Calculated properties

With r²SCAN, we obtain for ScPd5In4 (space group P4/mmm) a formation energy from the elements of -0.66 eV per atom.

Calculations on Ta3Co8Al (space group P3m1) with r²SCAN yield a formation energy from the elements of -0.14 eV per atom.

With r²SCAN+rVV10, we obtain for K2 Na1 P2 Tl1 (space group Ibam) a formation energy from the elements of -0.41 eV per atom.

With r²SCAN+U, we obtain for Ba2 Mn4 O11 Y2 (space group Cmmm) a formation energy from the elements of -2.80 eV per atom.

Calculations on Co1 Cu1 Pt1 (space group P4/nmm) with r²SCAN yield a formation energy from the elements of -0.09 eV per atom.

Calculations on RbAgCoCl4 (space group P21/m) with r²SCAN+U+rVV10 yield a formation energy from the elements of -1.26 eV per atom.

With r²SCAN+U+rVV10, we obtain for Cl6 Na2 Ni1 Pb1 (space group R3) a formation energy from the elements of -1.50 eV per atom.

With r²SCAN, we obtain for NiPd2Zn3 (space group P4/mmm) a formation energy from the elements of -0.47 eV per atom.

Calculations on Pd2 Si3 Ti3 (space group Cmcm) with r²SCAN yield a formation energy from the elements of -0.78 eV per atom.

With r²SCAN+U, we obtain for Cr2 O8 Pu1 Rh1 (space group Cmmm) a formation energy from the elements of -2.16 eV per atom.

Calculations on Br1 Cl3 Cs2 Sr1 (space group Immm) with r²SCAN+rVV10 yield a formation energy from the elements of -2.45 eV per atom.

With r²SCAN, we obtain for Ge4 Pd1 (space group Ccce) a formation energy from the elements of 0.07 eV per atom.